First-principles data

compound, symmetry, method, E(VB) − E(VB−1) [eV]
MgZnSnSe4, I-4, r2SCAN+rVV10, 0.00